Simulation summary

When Cs2CaClI3 (Immm) is calculated with DFT (r2SCAN), the ΔHf is -2.12 eV per atom. When Zr2VFe3 (R-3m) (spins up-up-down) is calculated with PBEsol+SOC, the calculated band gap is 0.00 eV. We ran DFT (LDA) on Sn₂GeTeSe₃ (P1) (ordered P1 structure with 42% unlike-atom pairs) (remark: doubtful: it includes the strain energy of another functional's geometry) and found that its total energy with respect to the Cm-ordered phase is 3.311 meV/atom. When Sc₄GaC₂Pb (P-6m2) is calculated with PET-OMAD-S (machine-learned potential), the incompressibility is 81 GPa.